Simulation summary

formula	space group	system	theory	remark	result
tetragonal zirconium orthosilicate	I41/amd, tetragonal	lanthanum–nitrogen complex (La_Zr–N_O)	HSE	La_Zr–N_O(+5) may not be converged; the host may rearrange around La_Zr–N_O(+5); N_O(+5) can rearrange into a lower defect; N_O(+5) may not be converged; the host may rearrange around N_O(+5)	E_bind for La_Zr⁰ + N_O⁵⁺ ⇌ (La_Zr-N_O)⁵⁺ (positive means attraction) 1.00 eV
half-Heusler ScAuSn	F-43m	self-trapped hole	r²SCAN	no self-trapped carrier was found	trapping energy E_trap 0.00 eV
AgInSeS	Cc	In vacancy, in the growth that favours it most	r2SCAN+rVV10 with HSE06 band edges	further charges may be stable	formation energy at the VBM for charge state -3 5.17 eV
tetragonal BaMgBiF	P4/nmm, tetragonal	neodymium substitutional on barium	HSE	4f levels left out	charge-state transition level (1+/0) referenced to the VBM 1.48 eV; charge-state transition level (1+/0) under the CBM 0.02 eV
BiRuSbO6	P-31c	(10-10) surface, ending in Sb (out of RuSb) over half a plane of O, half a plane of O, Ru (out of RuSb) and Bi2O4, from the bulk band edges	r²SCAN	-	conduction band minimum below the vacuum level 4.99 eV
orthorhombic MnIrSi(001) surface	Pnma, orthorhombic	outermost layer Mn, subsurface Si	r²SCAN	-	work function φ 4.24 eV
hexagonal GdRh3B2(0001) surface	P6/mmm, hexagonal	outermost layer half a layer of Rh, subsurface GdB2	r²SCAN	-	work function φ 4.07 eV
hexagonal LaZnGa(0001) surface	P63/mmc, hexagonal	outermost layer half a layer of La, subsurface ZnGa	r²SCAN	-	isotropic surface stress f (tensile positive) 0.4 N/m
Ga0.244Al0.756Sb	F-43m, cubic	configurationally random alloy	r2SCAN+rVV10	-	alloy mixing energy E_mix 2.6 meV/atom; symmetric Margules parameter W 0.028 eV per shared site; mass density 4.56 g/cm^3; unit-cell volume increase over the Vegard value 0.0 %
c-indium(III) oxide	-	molybdenum–zinc complex (Mo_In–Zn_In)	HSE	the host may rearrange around Zn_In(+1)	E_bind for Fermi level at the host's own trapped hole's level (positive means attraction) 0.20 eV
tetragonal MgCd4S5	I-4, tetragonal	nickel substitutional on magnesium	r2SCAN+rVV10 with HSE06 band edges	-	unpaired electron count at charge +1 3; unpaired electron count at charge 0 2; unpaired electron count at charge -1 1
Y3Al5O12 garnet	-	ruthenium substitutional on yttrium	r2SCAN with HSE06 band edges	-	no-phonon line energy for electron trapping by the defect in charge state +1 3.72 eV; Franck–Condon relaxation energy on electron trapping by the +1 charge state 1.26 eV; mean phonon energy of the q → q − 1 electron-capture transition with q = +1 62 meV; lower limit of the Huang-Rhys parameter for electron capture at q = +1 20.3; classical barrier for nonradiative electron capture in the +1 charge state 1.20 eV; emission peak energy for radiative electron capture in charge state +1 2.46 eV